First-principles data

DFT-PBE predicts that Ti<sub>2</sub>V<sub>2</sub>Si<sub>3</sub>Ge (Pm, #6) (+2.4% uniaxial strain parallel to [100]) has a volume of 15 Å3/atom.
DFT-PBEsol gives Ni3AuIn2 (I4mm) an E<sub>f</sub> of -0.1 eV per atom.
EDIP (force field) gives 3C-silicon carbide (ε<sub>biax</sub> = -2% in the (001) plane) a lowest zone-center optical phonon frequency (negative if imaginary) of 1056 cm⁻¹.
DFT-PBE predicts that NbP (niobium phosphide) (P6<sub>3</sub>/mmc, #194) (initial structure: wurtzite) (remark: doubtful) has an average DOS within approximately ±0.2 eV of the Fermi level of 0.522 states/eV per atom and an average Fermi velocity of 4.204 10⁵ m/s.
DFT-r2SCAN predicts that gallium-II (I-43d, #220) has an average DOS within approximately ±0.2 eV of the Fermi level of 0.371 states/eV per atom.
DFT-PBEsol predicts that CdHgTe2 (Cm) has a bulk modulus B<sub>0</sub> of 42 GPa.
DFT-PBE predicts that CoPt<sub>3</sub>Si<sub>8</sub> (Cmmm, #65) (-1.5% uniaxial strain parallel to [001]) has a volume of 15 Å3/atom.
DFT-r2SCAN gives Sr4Mn3F14 (P-62m) a largest local magnetic moment (spin contribution) of 4.610 μ_B.
DFT-PBE predicts that HfSi2O6 (C2) has a conduction-band effective mass of 0.56 m_e.
MACE-MPA-0 (machine-learned potential) gives Heusler TaRu<sub>2</sub>Al (Fm-3m, #225) an E<sub>f</sub> of -0.7 eV per atom.
PBE+D3 gives Mg2Cd2O3S (P4/mmm) (remark: doubtful: the gap is so narrow that the bands may be inverted) a conduction-band effective mass of 0.17 m_e.
revTPSS gives trigonal Ni₂Pd₂SeSTe₂ (P3m1) an average DOS within approximately ±0.2 eV of the Fermi level of 0.581 states/eV per atom.
PBE+D3(BJ) gives MoSeTe (P-3m1, #164) (ε<sub>biax</sub> = +2% in the (0001) plane) (remark: without LO-TO splitting) a maximum zone-center phonon frequency (no LO-TO splitting) of 317 cm⁻¹.
DFT-PBE predicts that Si<sub>2</sub>GeO<sub>6</sub> (C2, #5) (ε<sub>biax</sub> = -0.8% in the (010) plane) has a volume of 13 Å3/atom.
PET-OMat-S+D3(BJ) (machine-learned potential) gives Cd<sub>2</sub>Ta<sub>2</sub>O<sub>7</sub> (cadmium pyrotantalate) (Fd-3m, #227) ([001], [110] shear strain component = +4.5%) a ΔE vs. the undeformed cell of 7.665 meV per atom and a shear stress component of 4.191 GPa.
mBJ predicts that Pb<sub>2</sub>HgB<sub>2</sub>O<sub>6</sub> (R-3m, #166) (remark: doubtful) has a direction-averaged hole mass m<sub>h</sub> (harmonic mean) of 0.909 m_e.